Calculated properties

Task: estimate the TASK on r2SCAN+rVV10 geometries result for a shorted capacitor of polar (Pca21) ZrO2 (111) between Ru(0001) electrodes (8 cation planes thick, hcp Ru strained to fit the film, abrupt single-domain model, polarization counted from cubic fluorite) (remark: not checked against measurements).
Answer: E_z in the film (+z along the out-of-plane polarization) 1.3 MV/cm

Task: estimate the PBEsol on r2SCAN+rVV10 geometries result for (0001)-oriented wurtzite Ga0.67Sc0.33N between short-circuited aluminum-terminated RhAl(001) electrodes (8-cation-layer monodomain film, minority cations ordered in zigzag chains, sharp interfaces, CsCl-structure RhAl electrodes strained to the film lattice) (remark: not checked against measurements).
Answer: E_z in the film (+z along the out-of-plane polarization) 6.2 MV/cm